Compound; Case; Functional; Remark; Isotropic ¹⁷⁷Hf hyperfine coupling a [MHz]; Axial ¹⁷⁷Hf hyperfine coupling b (A∥ = a + 2b) [MHz]
m-HfO2; Si_Hf-V_O complex, charge +1, spin 1/2, on the O site with 3 Hf at a mean 2.08 Å, about C1 symmetry, nucleus: Hf with 6 O at 2.02 to 2.24 Å, with the most spin; HSE06; "hardly checked against measurements for such a metal; this charge is never the stable one; the orbital term is left out, and may be large; the isotropic part lacks core polarization"; 251; 15.3